Computed values

VAu6Ni (space group P4/mmm) by r²SCAN -> density of states within about 0.4 eV of the Fermi level 0.869 states/eV per atom, largest spin moment on one atom 2.618 μB
In2Ag6Ni3 (space group C2/m) by AM05 -> density of states within about 0.4 eV of the Fermi level 0.574 states/eV per atom